Simulation summary

SnSiGe2O8 (C2) was studied in r2SCAN+D3(BJ) (remark: doubtful: it includes the strain energy of another functional's geometry), where its ΔHf equals -2.0 eV per atom.

A sheet of WMoS4 (Cm) (1 layer) was studied in DFT (LDA), where its ΔHf equals -1.1 eV per atom.

Within optB86b-vdW, the (11-20) facet of theta-tantalum(III) nitride (P-6m2, No. 187) (5.9-Å-thick slab) is found to have an electronic DOS in a window of about ±0.2 eV centered on the Fermi energy of 0.564 states/eV per atom.

Within DFT (LDA), elemental silicon is found to have a calculated smallest valence-to-conduction band gap at the same k-point of 2.617 eV. In the lab, Si (Fd-3m) shows a smallest direct gap of 3.4 eV (300 K).

Within PBE+D2, MgZn3Si4N8 (P1) is found to have a calculated VBM–CBM gap of 3.5 eV.

The (100) facet of copper antimony disulphide (Pnma, No. 62) (6.0-Å-thick slab) was studied in DFT-PBEsol, where its average nearest-neighbor distance ⟨dNN⟩ equals 2.347 Å, its z_max − z_min of the slab's atomic positions equals 4.402 Å and its smallest interatomic separation equals 2.185 Å.

The (100) facet of Mn2Al5 (P4/mbm, No. 127) (8.8-Å-thick slab) was studied in DFT-PBEsol, where its vacuum work function equals 4.2 eV.

The (110) facet of MnFePtGa (F-43m, No. 216) (6.3-Å-thick slab) was studied in DFT-PBE, where its electronic DOS in a window of about ±0.2 eV centered on the Fermi energy equals 1.099 states/eV per atom, its spin polarisation of the electronic states near the Fermi level equals -50.11 % and its largest atomic spin magnetic moment equals 3.529 μB.